formula, case, functional, shortest bond from adsorbate F to surface Al [Å], largest change in C-F bond length on adsorption [Å]
clean alpha-phase Al2O3(0001) substrate after CF3 adsorption, "adsorbed without dissociation, 0.73/nm²", r2SCAN+rVV10, 2.05, 0.065